Sc5Si2Sb [Fmmm], neutral Si-on-Sb antisite, 32-atom cell, from the pure elements by DFT (r2SCAN) -> formation energy E<sub>f</sub> 0.7 eV
SrCu [Pnma, No. 62], neutral B interstitial (B<sub>i</sub>), 32-atom cell, Cu-rich by BEEF-vdW (remark: doubtful: it includes the strain energy of another functional's geometry) -> formation energy E<sub>f</sub> 1.6 eV
Sc<sub>4</sub>BBrCl<sub>4</sub> [C2/m, No. 12], neutral missing Sc atom (VSc) (next to 1 B and 5 Cl), 30-atom cell, from the pure elements by BEEF-vdW (remark: doubtful: it includes the strain energy of another functional's geometry) -> formation energy E<sub>f</sub> 1.5 eV
ZrTi<sub>3</sub>CrC<sub>5</sub> [R3m, No. 160], neutral missing C atom (VC) (site 1 of 5), 40-atom cell, from the pure elements by DFT (r2SCAN) (remark: doubtful: the cells may differ in a second way, such as a distortion that only some of them made, so their differences needn't come from the stated change) -> formation energy E<sub>f</sub> 1.0 eV